DFT results

[ωB97M-V//ωB97X-D3(BJ)] gaseous Mn(OH)(hfac), name: (hexafluoroacetylacetonato)(hydroxo)manganese: O 2p share of the orbital emptied by vertical ionization = 52 %, Mn 3d share of the orbital emptied by vertical ionization = 37 %, root-mean-square radius of the orbital emptied by vertical ionization = 1.9 Å